Calculated properties

Within r2SCAN, Hf₄MgN₂S [No. 187] is found to have an average volume per atom of 15.7 Å^3/atom. SrTe3 [P-421m] was studied in B1WC, where its average volume per atom equals 31.6 Å^3/atom.